First-principles data

* RuCp2 adsorbed on bare Ge(100), with buckled dimers (p(2×2)), molecular adsorption, coverage 0.78 nm⁻²: r2SCAN+rVV10 (remark: partly dissociated, with a bond stretched by over 18%) shortest Ru(adsorbate)-Ge(surface) bond length 2.51 Å, shortest C(adsorbate)-Ge(surface) bond length 1.97 Å, largest Ru-C bond length change, adsorbed minus free molecule 0.674 Å, largest-magnitude change in C-C bond length on adsorption (signed) 0.092 Å, largest C-H bond length change, adsorbed minus free molecule 0.023 Å